Calculated properties

We ran r²SCAN+U+rVV10 on WMnO4 (C2/c) and found that its mean electron effective mass is 1.60 electron masses. We ran DFT-r2SCAN on Na$_5$PaO$_5$ (C2/m) and found that its mean electron effective mass is 0.71 electron masses. We ran DFT-r2SCAN on monoclinic InPO$_4$·2H$_2$O and found that its mean electron effective mass is 0.51 electron masses. We ran DFT-r2SCAN on Fr$_2$NaCoH$_6$ (P$\bar{3}$m1) and found that its mean electron effective mass is 0.66 electron masses. We ran r²SCAN+rVV10 on Ba$_2$MgSb$_2$ (Ibam) and found that its mean electron effective mass is 0.44 electron masses. We ran r²SCAN+rVV10 on C$_{14}$H$_{13}$BrF$_4$N$_2$O (P$\bar{1}$) and found that its mean electron effective mass is 8.40 electron masses. We ran DFT-r2SCAN on Ag2PdPt3S8 (P2/m) and found that its mean electron effective mass is 0.41 electron masses. When CuScS$_2$ (C2/m) is calculated with DFT-r2SCAN, the mean electron effective mass is 1.00 electron masses. We ran DFT-r2SCAN on AlTaO$_4$ (P2$_1$/c) and found that its mean electron effective mass is 0.83 electron masses. When Y$_2$Ti$_2$O$_5$S$_2$ (I4/mmm) is calculated with DFT-r2SCAN, the mean electron effective mass is 0.92 electron masses. We ran r²SCAN+rVV10 on C$_9$H$_{13}$ClN$_2$O$_5$ (P$\bar{1}$) and found that its mean electron effective mass is 17.00 electron masses. When MgCd5As2Cl6 (P-3m1) is calculated with r²SCAN+rVV10, the mean electron effective mass is 0.27 electron masses. We ran r²SCAN+rVV10 on RbLiSm$_2$S$_4$ (Cmcm) and found that its mean electron effective mass is 0.57 electron masses. We ran r²SCAN+U on MgInCrO$_4$ (P4$_1$22) and found that its mean electron effective mass is 0.41 electron masses. We ran DFT-r2SCAN on Sc2Se3 (Immm) and found that its mean electron effective mass is 0.49 electron masses. When TlReF$_6$ (C2/m) is calculated with DFT-r2SCAN, the mean electron effective mass is 25.00 electron masses.